First-principles data

compound & space group & system & theory & remark & result \\
\hline
Al$_{2}$O$_{3}$ on the cation-terminated In$_{0.5}$Ga$_{0.5}$As(001) surface & - & Al atom (bonded to 3 O at 1.79 to 1.86 Å and 1 Al at 2.69 Å; 1.6 Å from the defect's centre; 5.4 Å into the amorphous Al2O3 from the interface) at an O vacancy (charge 0; 5.8 Å into the amorphous Al2O3 from the interface) in a stack & HSE06 & one small model of the interface; the alloy is an ordered stand-in & q_Al (IAO, ground state) 0.92 e \\
InGaZnO$_{4}$ quenched into the amorphous state at 270 K ps⁻¹ & - & In atom (bonded to 6 O; 3.38 Å from the defect) at an O vacancy holding two H (charge 0; as two H on metals; the missing O was bonded to 1 In, 1 Ga and 2 Zn; nearest metals Ga at 1.9 Å, Zn at 2.1 Å, Zn at 3.1 Å, In at 3.3 Å and In at 3.4 Å) & r²SCAN & such values missed their lab check, which had only other elements; a learned potential made the glass; includes a lasting rearrangement of the glass & C_Q (e²qQ/h) of ¹¹⁵In 145 MHz; EFG tensor asymmetry 0.83 \\
gaseous HfCl2(NMe2)2 & - & name: dichlorobis(dimethylamido)hafnium & binary-encounter-Bethe (BEB) theory on Hartree-Fock orbitals with an ωB97M-V threshold & not checked against measurements; Hartree-Fock's electronic state may differ from DFT's & total cross section for ionization by electron impact at 70 eV 24.7 Å²; total cross section for ionization by electron impact at 100 eV 24.1 Å²; total cross section for ionization by electron impact at 200 eV 19.2 Å²; total cross section for ionization by electron impact at 500 eV 11.3 Å²; total cross section for ionization by electron impact at 1000 eV 6.82 Å² \\
gaseous Sc(NH2)2⁺ & - & singlet, cation of: diamidoscandium & ωB97X-D3(BJ) & - & Hirshfeld partial charge on scandium 1.18 e; net charge of each amido ligand from Hirshfeld population analysis -0.09 e \\
Si0.5Ge0.5(100)-(2×1), with one H on each dimer atom & - & surface Ge atom (bonded to Si and 3 Ge; 1.2 Å below the surface's top heavy atom; one of 3 alike) & r2SCAN on r2SCAN+rVV10 geometries & one random arrangement of the alloy & ground-state QTAIM charge of Ge -0.13 e; net Bader charge of the core-ionized germanium atom, core-hole charge included -0.58 e \\
a regular Zn-O bond near the interface of amorphous HfO2 on amorphous InGa3Zn2O8 & - & 0.2 Å into the amorphous InGa3Zn2O8 from interface 2, total charge 0, reaction: Zn-O + H2 → Zn-H + H-O & r2SCAN + transition-state theory with a kT/h prefactor & one path at one site in one model; not checked against measurements & zero-point-corrected log10 of the reverse reaction rate in s⁻¹ at 125 °C 5.4; zero-point-corrected log10 of the reverse reaction rate in s⁻¹ at 400 °C 8.7 \\
uncovered (0001) face of ruthenium & - & reacted SiH3 (split into SiH (on Ru) and 2 × H (on Ru)), adsorption density 0.99 nm⁻² & r2SCAN on r2SCAN+rVV10 geometries & other products may be lower & work function after adsorption 4.94 eV \\
N at the Σ5 (310)[001] symmetric tilt grain boundary in bcc Mo & - & at interstitial sites, 6.37 atoms nm⁻² of solute & r2SCAN + Landauer transport & this method missed its lab check on pure metals' clean boundaries & RA_doped − RA_clean 0.385 fΩ m²; area-normalized resistance 1.05 fΩ m²; average reflection probability R 56.4 %; Landauer conductance per unit area 0.5361 ×10¹⁵ S/m² \\
Al$_{3}$Ni$_{2}$ & P$\bar{3}$m1 & cleavage on the (0001) plane, D513 structure, cut between atomic planes 1.44 Å apart, with Al outermost on both sides & r²SCAN & - & rigid decohesion energy at an opening of 1.4 Å 2.728 J/m^2; rigid decohesion energy at an opening of 1.9 Å 3.405 J/m^2; rigid decohesion energy at an opening of 2.6 Å 3.700 J/m^2; rigid decohesion energy at an opening of 3.6 Å 3.802 J/m^2; energy per unit area to pull the two halves far apart without relaxation 3.811 J/m^2 \\
M-phase (P21/c) HfO$_{2}$ (011) film with 8 layers of metal ions and vacuum on both sides & - & surface loading of 1 H$_{2}$O for every 37 Å² of each face & one-shot HSE06 on r2SCAN+rVV10 orbitals and geometries & not checked against measurements & relative energy ΔE taking the bulk m-phase (P21/c) and isolated H$_{2}$O at 0 K as zero 189.8 meV per cation \\
single fluorine atom on the (110) face of copper & - & - & r2SCAN+rVV10 & - & distance to the closest Cu atom at the energetically most favorable site 1.93 angstrom; height above the topmost atom of the clean surface at the most stable adsorption site 1.55 angstrom; QTAIM (Bader) charge at the minimum-energy site -0.72 e; magnitude of the Hirshfeld atomic spin population N↑ − N↓ of the adatom at the minimum-energy site 0.00 Bohr magnetons \\
gas-phase reaction Zr(N(CH3)2)4 + HOSiH2OSiH2OH → Zr(OSiH2OSiH2OH)(N(CH3)2)3 + HN(CH3)2 & - & path: proton relay through the neighboring OH; second reactant: a molecular model of a pair of neighbouring silanols; surface modeled: silica & transition-state theory with Eckart tunneling on ωB97M-V//ωB97X-D3(BJ) & not checked against measurements; the direct proton transfer may be lower; overstated, as the saddle lies below the reactants & log10 of the bimolecular rate constant in cm³/(molecule·s) at 100 °C (high-pressure limit) -9.7; log10 of the bimolecular rate constant in cm³/(molecule·s) at 200 °C (high-pressure limit) -10.7; log10 of the bimolecular rate constant in cm³/(molecule·s) at 300 °C (high-pressure limit) -11.8; log10 of the bimolecular rate constant in cm³/(molecule·s) at 400 °C (high-pressure limit) -12.6 \\
gas-phase reaction Y(MeCp)3 + NH3 → Y(MeCp)2(NH2) + MeCpH & - & - & transition-state theory on PBE0-D3(BJ) & not checked against measurements; the saddle lies below the separated products; the barrier from the reactants' complex may be much higher & decadic logarithm of the rate per molecule (s⁻¹) at T = 200 °C with 100 Pa of the co-reactant -2.7; decadic logarithm of the rate per molecule (s⁻¹) at T = 300 °C with 100 Pa of the co-reactant -1.7; decadic logarithm of the rate per molecule (s⁻¹) at T = 400 °C with 100 Pa of the co-reactant -1.0 \\
gaseous MoCp2Cl2 & - & name: dichlorobis(cyclopentadienyl)molybdenum & B2GP-PLYP-D3(BJ)//ωB97X-D3(BJ) & not checked against measurements & first vertical ionization energy 6.81 eV; adiabatic ionization energy 6.50 eV; VEA 0.00 eV; adiabatic electron affinity (anion is a weakly bound complex of fragments) 1.39 eV; vertical photodetachment energy of the anion (loosely associated fragments) 3.25 eV \\
Al$_{3}$Ta & I4/mmm & interstitial aluminum, near-⟨001⟩ Al-Al split interstitial on the Al site, D022 phase & r²SCAN & - & relaxation volume V$_{rel}$ calculated with a supercell of 108 lattice sites 18.8 Å³ \\
SiH(NMe2)3 adsorbed on Si(100)-(2×1), with one NH2 and one H on each dimer, and every NH2 on the same side of the row & - & coverage 0.85 per nm², intact & r2SCAN+rVV10 & - & closest-contact distance between adsorbate C and surface H atoms not bonded to each other 2.73 angstrom \\
WF$_{6}$ adsorbed on GaN(0001) with NH$_{2}$ on 3/4 of the top Ga atoms and NH$_{3}$ on the remaining 1/4 & - & undissociated, 0.95 molecules/nm² & r2SCAN+rVV10 & the gap nearly closes, so it's sensitive to the cell and method; the slab has an unscreened polarization field & Q$_{Bader}$(adsorbate), net -0.05 e; adsorption-induced change in vacuum level, ΔE$_{vac}$ 0.11 eV \\
amorphous In-Ga-Zn oxide (In:Ga:Zn = 5:1:3) & - & H atom (neighbours Ga at 1.68 Å (which has 3 O), In at 2.13 Å (5 O); nearest O at 2.74 and 2.75 Å) at an O vacancy holding one H (charge 0; as H on metal; the missing O was bonded to 2 In, 1 Ga and 1 Zn; nearest metals Ga at 2.0 Å, In at 2.1 Å, In at 2.2 Å, Zn at 2.4 Å and In at 3.4 Å) & r²SCAN & a learned potential made the glass; this form is never the stable one in HSE06 & s-like net spin within the atom's PAW radius 0.022 electrons \\
interstitial O atom in the vicinity of the a-SiO$_{2}$/a-InGaZnO$_{4}$ interface & - & interface 2, depth 3.0 Å into a-InGaZnO$_{4}$, CN(In) = 1 and CN(O) = 1 for charge +1, CN(In) = 3 for charge -2 & HISS & one site in one model; a metastable level in HSE06; not converged with the cell's size; its depth differs with its charge; the same calculation in HSE06 missed its lab check & trap energy E$_{T}$ − E$_{V}$ for the -1/-2 transition, with respect to the a-InGaZnO$_{4}$ valence band 1.94 eV \\
cyclo[CH$_{2}$CH$_{2}$CH$_{2}$CHCH]_ads → cyclo[CH$_{2}$CH$_{2}$CHCHCH]_ads + H_ads at the Co/Si-terminated CoSi$_{2}$(110) surface & - & - & rev-vdW-DF2 & - & C–H distance in the transition state, breaking bond 1.59 angstrom; ν$_{imag}$ of the transition state (magnitude, slab frozen) 772 cm⁻¹; net Bader charge on the adsorbate in the activated complex -0.72 e; ΔZPE‡ (forward) -0.16 eV \\
undoped tetragonal Hf$_{0.75}$Zr$_{0.25}$O$_{2}$ (P42/nmc) with charge-uncompensated vacancies on 3.12% of O sites & - & σ = 0, single SQS configuration, Hf$_{24}$Zr$_{8}$O$_{62}$ & r2SCAN+rVV10 & - & Hf effective coordination number 6.6; d$_{mean}$(Hf), bond length 2.137 angstrom; Zr effective coordination number 6.2; d$_{mean}$(Zr), bond length 2.160 angstrom; O effective coordination number 3.3; d$_{mean}$(O), bond length 2.142 angstrom \\
amorphous multicomponent oxide with In, Ga and Zn cations in a mole ratio of 4:2:3 & - & O atom (bonded to 3 In and 1 Zn; to 3 In without the defect; 2.54 Å from the defect) at an O vacancy holding one H (charge +1; as H on metal; the missing O was bonded to 1 In, 1 Ga and 1 Zn; nearest metals Ga at 2.0 Å, Zn at 2.0 Å, In at 2.2 Å, In at 3.2 Å and In at 3.3 Å) & HSE06 on r2SCAN geometries & such values missed their lab check; a learned potential made the glass; includes a lasting rearrangement of the glass & ¹⁷O quadrupolar coupling constant C_Q -2.00 MHz \\
4H-SiC & P63mc & Ga on C's site, 4H polytype, hexagonal (h) C site, charge -1, no free-carrier scattering, 1e20 defects/cm³ & HSE06 (partly with r2SCAN force constants) + T-matrix and Boltzmann transport & the same calculation in r2SCAN missed its lab check on dopants that give free carriers; the defect's scattering is probably a little low & mean phonon-defect scattering rate τ⁻¹ at 2 THz from the force-constant perturbation V$_{K}$ alone 0.15 ns⁻¹; mean phonon-defect scattering rate τ⁻¹ at 3 THz from the force-constant perturbation V$_{K}$ alone 0.79 ns⁻¹; mean phonon-defect scattering rate τ⁻¹ at 4 THz from the force-constant perturbation V$_{K}$ alone 2.7 ns⁻¹; mean phonon-defect scattering rate τ⁻¹ at 6 THz from the force-constant perturbation V$_{K}$ alone 23 ns⁻¹; mean phonon-defect scattering rate τ⁻¹ at 8 THz from the force-constant perturbation V$_{K}$ alone 180 ns⁻¹; mean phonon-defect scattering rate τ⁻¹ at 12 THz from the force-constant perturbation V$_{K}$ alone 100 ns⁻¹ \\
atomic C adsorbed on Rh(111) precovered with 4.0 N per nm² & - & 1.01 nm² cell & r2SCAN+rVV10//rev-vdW-DF2 & the same calculation in rev-vdW-DF2 missed its lab check on clean surfaces; the layer rearranges into a higher form than its reference, and a lower one may exist; the slab's lower magnetic state isn't used & energy of formation from CH$_{4}$(g) and H$_{2}$(g) 1.89 eV; adsorption energy difference from the bare surface (positive if weaker) 0.49 eV \\
TiO$_{2}$ in its rutile form & - & (111) film strained 50% of the way to the lattice of SnO2, space group Cc, the ideal rutile cell's axes a ≤ b & r2SCAN+rVV10 & not checked against measurements; undoped rutile TiO2 comes out much too soft & mean Ti polar displacement ⟨u$_{a}$⟩ 0.041 angstrom; average polar displacement of Ti along b 0.041 angstrom; average polar displacement of Ti along c 0.048 angstrom \\
Cu$_{2}$InY$_{2}$ & P4/mbm & relaxed using the r2SCAN functional & HSE06 & - & a-axis ρ₀λ figure of merit in the constant-mean-free-path approximation 17.6 ×10⁻¹⁶ Ω m²; ρλ along the c axis at constant λ 9.35 ×10⁻¹⁶ Ω m²; ratio λ/⟨σ⟩ of mean free path to direction-averaged conductivity (constant λ) 13.6 ×10⁻¹⁶ Ω m² \\
clean Au(111) single-crystal surface & - & ordered monolayer of the thiol C12H26S (R-SH → RS* + ½ H2, R = dodecyl) & BEEF-vdW on rev-vdW-DF2 geometries & this kind of calculation missed its lab check; without the metal adatoms that real thiolates bind; without the herringbone reconstruction & energetically most favorable coverage on a per-molecule basis (out of 3.92, 4.58 and 5.49) 4.58 molecules/nm² \\
the aqueous oxidation of the Si-Si bond of SiH(OH)-SiH2 in the ring SiH(OH)(SiH2)3 (a cluster model of amorphous silicon) by HO2⁻ & - & 3 further explicit waters, etchant at 1 mol/L, multistep oxidation & ωB97M-V/SMD//B3LYP-D4 & this method missed its lab check & gas-phase electronic contribution to ΔG‡ at 25 °C 14.8 kJ mol⁻¹; ΔΔG‡_solv (continuum model, 25 °C) -0.7 kJ mol⁻¹; zero-point vibrational energy (ZPVE) contribution to the Gibbs energy of activation at 25 °C 0.4 kJ mol⁻¹; finite-temperature enthalpy correction to the Gibbs free energy barrier (without ZPVE) at 25 °C -2.2 kJ mol⁻¹; entropic barrier −TΔS‡ at 25 °C 7.9 kJ mol⁻¹ \\
Y/Nb co-substituted Pca2₁ ZrO$_{2}$ (Y on 3.12% of cation sites, Nb on 3.12% of cation sites) & - & stress-free, one SQS (Zr$_{30}$YNbO$_{64}$), homogeneous switching, polar layers become spacers and spacers become polar & GGA-PBEsol & not checked against measurements; another path to the same state is lower & ferroelectric switching barrier 102.0 meV per formula unit \\
an isolated pair of neutral Fe and Ba atoms & - & lowest electronic state found, relative to the separate atoms & scalar-relativistic CCSD(T) & not checked against measurements & E$_{int}$ at R = 1.5 Å 14.03 eV; E$_{int}$ at R = 1.6 Å 8.823 eV; E$_{int}$ at R = 1.8 Å 3.261 eV \\
gas-phase reaction SiF3(NEtMe) → SiHF3 + MeN=CHMe & - & - & transition-state theory on r2SCAN-D4//PBE0-D3(BJ) & not checked against measurements & log10(k∞/s⁻¹) at 200 °C -17.5; log10(k∞/s⁻¹) at 300 °C -12.2; log10(k∞/s⁻¹) at 400 °C -8.4 \\
alpha-Ga$_{2}$O$_{3}$ & R$\bar{3}$c & interstitial arsenic atom, using elemental reference phases for the atomic chemical potentials & rev-vdW-DF2 with HSE06 band edges & a lower state may be missing; an unsure finite-size correction; not checked against measurements & defect formation energy E^f for a mid-gap Fermi level 3.11 eV; favored charge state for the Fermi level at the gap center 3 e \\